First-principles data

r²SCAN+rVV10 predicts that BiO5Y2 in P2_1/c has a mean atomic volume of 14 Å^3/atom.